Computed values

- Li3NaRbBr5 (P21): PBE volume 32 Å³ per atom
- ZnLi2B2O5 (P1): HSE06 formation energy -2.3 eV per atom